DFT results

crystal & space group & case & theory & remark & ionization potential (IP) [eV] & experiment \\
\hline
Ba3Lu2O6 & I4/mmm & (103) surface plane, outermost layer Ba, subsurface 2 O, from the bulk band edges & r²SCAN & - & 3.19 & - \\
C2H3CuN4S & P21/c & (001) surface plane, outermost layer half a plane of N, subsurface H, from the bulk band edges & HSE & - & 6.44 & - \\
hafnium oxysulfide & P213 & (111) surface plane, outermost layer 3 O, subsurface Hf, from the bulk band edges & HSE & - & 6.93 & - \\
Ba4Y2Fe2O11 & Pmc21 & (110) surface plane, outermost layer O, subsurface 2 O, from the bulk band edges & r2SCAN+U & - & 4.64 & - \\
La3CrN5 & I4/mcm & (101) surface plane, outermost layer half a plane of N, subsurface N and La, from the bulk band edges & r²SCAN & - & 3.76 & - \\
InGeS3 & C2/m & (100) surface, ending in S over S and InGe, from the bulk band edges & HSE & - & 6.06 & - \\
Sr2SiTe2S2 & P21/m & (10-4) surface plane, outermost layer Sr0.5Te0.5 (out of Sr2SiTe2S2), subsurface half a plane of Sr2SiTe2S2, Sr1.5SiTe1.5S2 (out of Sr2SiTe2S2) and Sr2SiTe2S2, from the bulk band edges & r2SCAN+rVV10 & - & 3.43 & - \\
potassium hydroxide & P21/c & (100) surface plane, outermost layer H, subsurface O, from the bulk band edges & HSE & - & 4.70 & - \\
HgC4N3H5Cl2 & P21/m & (011) surface plane, outermost layer H (out of NH2), subsurface HCl (out of HCl2), 2 C (out of C3N), HgCNH (out of HgC2N2H2), CN (out of C3N), 2 Cl (out of HCl2), NH (out of NH2) and H, from the bulk band edges & HSE & - & 6.37 & - \\
spinel ZnSc2Se4 & - & (100) surface plane, outermost layer half a plane of Zn, subsurface Sc2Se4, from the bulk band edges & HSE & - & 6.15 & - \\
half-Heusler HfPdSn & F-43m & (111) surface, ending in Hf over Pd, from the bulk band edges & r²SCAN & - & 3.70 & - \\
Ca4Mn2O7 & Cmce & (001) surface plane, outermost layer O, subsurface Ca2MnO2, from the bulk band edges & r2SCAN+U & - & 4.81 & - \\
Pb3SnTe4 & P4/mmm & (111) surface plane, outermost layer PbTe, subsurface PbTe and SnTe, from the bulk band edges & r2SCAN+rVV10 & - & 4.23 & - \\
MgZn2BeO4 & I-42m & (110) surface, ending in O over 2 Zn, from the bulk band edges & HSE & - & 7.09 & - \\
Rb4B9S9 & P-1 & (010) surface, ending in Rb3S over S, from the bulk band edges & HSE & - & 5.18 & - \\
CaAgVO4 & Pnma & (001) surface plane, outermost layer half a plane of O, subsurface half a plane of O, Ag, V, 2 O, Ca, Ca, 2 O, V, Ag and 2 O, from the bulk band edges & r²SCAN & - & 6.54 & - \\
Ta4Rh5Sb5 & I-4 & (110) surface plane, outermost layer half a plane of Sb, subsurface Rh, from the bulk band edges & r²SCAN & - & 4.87 & - \\
double perovskite barium dysprosium niobate & - & (100) surface plane, outermost layer O, subsurface 2 Ba, from the bulk band edges & HSE & 4f levels left out & 4.96 & - \\
SrCaSn2O6 & Pmn21 & (110) surface plane, outermost layer Sr (out of SrO), subsurface O, O (out of SrO) and O, from the bulk band edges & r²SCAN & - & 6.51 & - \\
Ni2SiO4 & Pnma & (110) surface, ending in half a plane of Ni over 2 O, SiO, O, Ni, half a plane of Ni and Ni, from the bulk band edges & r2SCAN+U & - & 4.61 & - \\
GeSiO4 & P3121 & (0001) surface plane, outermost layer O, subsurface Si, from the bulk band edges & r²SCAN & - & 9.05 & - \\
silicon dioxide & C2/c & (11-2) surface plane, outermost layer O, subsurface O, from the bulk band edges & r²SCAN & - & 8.67 & SiO2 (amorphous): ionisation energy = 9.4 eV \\
VSbO5 & C2/c & (11-1) surface plane, outermost layer half a plane of Sb, subsurface O, from the bulk band edges & r²SCAN & - & 7.31 & - \\
Sr2Fe2OSe2F2 & I4/mmm & (103) surface plane, outermost layer Se, subsurface F, from the bulk band edges & HSE & - & 5.31 & - \\